Q: What does RPBE on rescaled r²SCAN geometries give for Cl trapped at a vacancy of Hf in HfC in Fm-3m (Cl next to 5 Hf and 5 C, host C displaced off the lattice sites) (remark: not checked against measurements; the lone vacancy reconstructs, with host C displaced off the lattice sites)?
A: The interstitial Cl–vacancy binding energy without zero-point correction (positive = attractive) is 5.94 eV and the trapping energy of interstitial chlorine at the vacancy (positive if trapping is favourable, including r2SCAN zero-point energy) is 5.95 eV.

Q: What does DFT-r2SCAN give for Cl bound to the Ni vacancy in Ni2Si in #62 (minimum-energy V_Ni site, Cl neighbors: 8 Ni, one Si relocated to give Si_Ni + V_Si) (remark: not checked against measurements; the small cell strains the interstitial, raising its energy; includes the vacancy's move to another kind of site)?
A: The interstitial Cl–vacancy binding energy without zero-point correction (positive = attractive) is 2.30 eV and the vacancy trapping energy of interstitial chlorine with zero-point correction (positive when trapping is favorable) is 2.31 eV.